{"compound": "pyrochlore KNbO3", "system": "Hf on the Nb site (HfNb), 1 in 8", "method": "DFT-PBEsol", "substitution energy [eV]": 0.58}
{"compound": "C1 Ta1 Ti1", "space_group": "R3m", "system": "Sn on the Ta site (SnTa) (site 1 of 2), 1 in 8", "method": "r2SCAN-L", "remark": "doubtful: it includes the strain energy of another functional's geometry", "substitution energy [eV]": 2.70}
{"compound": "Pd2 Pt5 Zn1", "space_group": "Pbam", "system": "Ag on the Pd site (AgPd), 1 in 8", "method": "DFT-HSE06", "substitution energy [eV]": 0.36}
{"compound": "CuMoO4-III", "space_group": "P-1", "system": "Co on the Mo site (CoMo), 1 in 4", "method": "DFT-PBEsol", "remark": "not the ground state; doubtful", "substitution energy [eV]": 5.91}
{"compound": "CdI2-type HfSe2", "system": "La on the Hf site (LaHf), 1 in 9", "method": "HSE06+D3(BJ)", "remark": "doubtful: it includes the strain energy of another functional's geometry", "substitution energy [eV]": 0.66}
{"compound": "L12 AuCu3", "system": "Co on the Cu site (CoCu), 1 in 24", "method": "DFT-PBEsol", "substitution energy [eV]": 0.73}
{"compound": "Lu2 O7 Si1 Ti1", "space_group": "Cm", "system": "N on the O site (NO) (site 3 of 5), 1 in 21", "method": "DFT-r2SCAN", "substitution energy [eV]": 5.20}
{"compound": "Cd3 S4 Te4 Zn5", "space_group": "P3m1", "system": "Sb on the Te site (SbTe) (site 4 of 4), 1 in 12", "method": "DFT-PBEsol", "substitution energy [eV]": 1.18}
{"compound": "Rh3 W1", "space_group": "P63/mmc", "system": "Ta on the W site (TaW), 1 in 6", "method": "DFT-r2SCAN", "substitution energy [eV]": -1.47}
{"compound": "Cd2 Mg2 S1 Te3", "space_group": "P1", "system": "As on the Te site (AsTe) (next to 3 Cd and 1 Mg), 1 in 12", "method": "DFT-PBEsol", "substitution energy [eV]": 1.55}
{"compound": "Al4 Ni1 Pt1 Ru2", "space_group": "P4/mmm", "system": "Co on the Ni site (CoNi), 1 in 4", "method": "DFT-PBEsol", "substitution energy [eV]": 0.39}
{"compound": "SrAgCuSi2", "space_group": "I-4m2", "system": "Zn substituting for Ag, 1 in 5", "method": "r2SCAN+SOC", "remark": "doubtful: it includes the strain energy of another functional's geometry", "substitution energy [eV]": -0.34}
{"compound": "monoclinic WO3", "space_group": "P21/c", "system": "Na substituting for W (site 2 of 2), 1 in 8", "method": "DFT-r2SCAN", "remark": "doubtful", "substitution energy [eV]": 13.26}
{"compound": "Be1 Hg5 Te6", "space_group": "Cm", "system": "Ag on the Hg site (AgHg) (site 1 of 3), 1 in 15", "method": "r2SCAN+D3(BJ)-ATM", "substitution energy [eV]": 0.51}
{"compound": "Cu1 F6 Y1", "space_group": "R-3", "system": "Ag on the Cu site (AgCu), 1 in 4", "method": "PET-OMat-S (machine-learned potential)", "substitution energy [eV]": 1.78}
{"compound": "LiBaSb", "space_group": "P63/mmc", "system": "Na substituting for Li, 1 in 8", "method": "DFT (LDA)", "substitution energy [eV]": 0.51}
{"compound": "β-MgMoO4", "system": "Pd on the Mo site (PdMo) (site 2 of 2), 1 in 4", "method": "r2SCAN+rVV10", "remark": "doubtful: it includes the strain energy of another functional's geometry", "substitution energy [eV]": 11.49}
{"compound": "Se10 Sn3 Ta2", "space_group": "P-1", "system": "Bi on the Sn site (BiSn) (site 1 of 2), 1 in 6", "method": "r2SCAN+D3(BJ)", "substitution energy [eV]": 0.70}
{"compound": "wurtzite-stannite Cu2CdSiS4", "system": "Ge on the Cu site (GeCu), 1 in 8", "method": "DFT-PBEsol", "remark": "doubtful", "substitution energy [eV]": 2.43}
{"compound": "cubic Mg3N2", "system": "Ge on the Mg site (GeMg), 1 in 24", "method": "MS2", "remark": "doubtful: it includes the strain energy of another functional's geometry", "substitution energy [eV]": 3.18}
{"compound": "Ag1 In1 Zr2", "space_group": "P4/mmm", "system": "Cu on the Ag site (CuAg), 1 in 8", "method": "DFT-r2SCAN", "substitution energy [eV]": 0.06}
{"compound": "Ca3 O1 Si1", "space_group": "Pm-3m", "system": "As on the Si site (AsSi), 1 in 7", "method": "DFT-r2SCAN", "substitution energy [eV]": -1.18}
{"compound": "Ag1 Cu2 Ni1", "space_group": "P4/mmm", "system": "Au on the Ni site (AuNi), 1 in 8", "method": "DFT-PBEsol", "substitution energy [eV]": -0.19}
{"compound": "Rh4Co5", "space_group": "I4/mmm", "system": "Zn substituting for Co (next to 8 Co and 4 Rh), 1 in 15", "method": "DFT-PBEsol", "substitution energy [eV]": -0.31}